Simulation summary

Be2MgZn2O5 in #8, under biaxial strain of +1.5% in the (001) plane by GGA-PBEsol (remark: doubtful) => harmonic average of the effective mass of holes over crystal directions 1.892 m0
2H-ScCuO2 in #194, under 3 GPa pressure by GGA-PBE (remark: doubtful) => harmonic average of the effective mass of holes over crystal directions 2.019 m0
NaCuI2 in R-3m by r²SCAN => harmonic average of the effective mass of holes over crystal directions 1.169 m0
Mo4S5Se3 in #8, under biaxial strain of -2.4% in the (100) plane by PBE+D3(BJ) => harmonic average of the effective mass of holes over crystal directions 0.953 m0, ΔE vs. the undeformed cell 18.18 meV per atom, average in-plane stress (σxx + σyy)/2 (tensile > 0) -6.760 GPa
2H-ZnSe by DFT-LDA => harmonic average of the effective mass of holes over crystal directions 0.234 m0; vs experiment: ZnSe (zincblende, F-43m): hole mass = 0.6 m_e (300 K)
LiBiO3 in R-3c, at 5 GPa by GGA-PBEsol (remark: doubtful) => harmonic average of the effective mass of holes over crystal directions 2.434 m0
Ba2LaSbO6 in #148, shear strain of +2.25% between the [1-100] and [11-20] directions by GGA-PBEsol (remark: doubtful) => harmonic average of the effective mass of holes over crystal directions 6.267 m0
BiGaO3 in #148 by revPBE (remark: doubtful: it relaxed to a cell whose proportions differ from the given one's by over 8%) => harmonic average of the effective mass of holes over crystal directions 1.291 m0
Ba3Pb3P4S16 in #12 by GGA-PBEsol => harmonic average of the effective mass of holes over crystal directions 0.880 m0
NaCl-type MgSe by GLLB-SC => harmonic average of the effective mass of holes over crystal directions 0.436 m0
InAl3O6 in #146 by r²SCAN => harmonic average of the effective mass of holes over crystal directions 2.078 m0
Pb2AlTaO6 in #123, (001) biaxial strain, ε∥ = +1%, ε⊥ = 0 by GGA-PBE => harmonic average of the effective mass of holes over crystal directions 0.501 m0, ΔE vs. the undeformed cell 2.951 meV per atom, average in-plane stress (σxx + σyy)/2 (tensile > 0) 4.067 GPa
PbSrSn2O6 in #225 by r²SCAN (remark: doubtful) => harmonic average of the effective mass of holes over crystal directions 1.202 m0
In2SeS in #164 by vdW-DF => harmonic average of the effective mass of holes over crystal directions 0.195 m0
Li2CaMgP2O8 in #147 by GGA-PBE (remark: doubtful) => harmonic average of the effective mass of holes over crystal directions 6.240 m0
LaLuSc2O6 in #164 by AM05 => harmonic average of the effective mass of holes over crystal directions 2.124 m0
Ge2Si3 in #12, (001) biaxial strain, ε∥ = +2.4%, ε⊥ = 0 by GGA-PBEsol => harmonic average of the effective mass of holes over crystal directions 0.144 m0, average in-plane stress (σxx + σyy)/2 (tensile > 0) 4.338 GPa
NaBiSn2O6 in #99 by GLLB-SC (remark: doubtful) => harmonic average of the effective mass of holes over crystal directions 1.970 m0
GeSi4 in #12 by GGA-PBE => harmonic average of the effective mass of holes over crystal directions 0.194 m0
Li6NAs in #187 by RPBE => harmonic average of the effective mass of holes over crystal directions 0.433 m0
LiAgF2 in #8, -2.4% strain applied along the [100] axis by GGA-PBEsol (remark: doubtful: the differences between the cells may be largely numerical noise or rounding) => harmonic average of the effective mass of holes over crystal directions 5.958 m0
Ca2TiSnO6 in Amm2 by LAK (remark: doubtful) => harmonic average of the effective mass of holes over crystal directions 1.633 m0
BaMoSe4 in #88 by GGA-PBEsol => harmonic average of the effective mass of holes over crystal directions 0.794 m0
HfZrO4 in #11, shear strain of +2.25% between the [100] and [010] directions by GGA-PBE (remark: doubtful) => harmonic average of the effective mass of holes over crystal directions 1.628 m0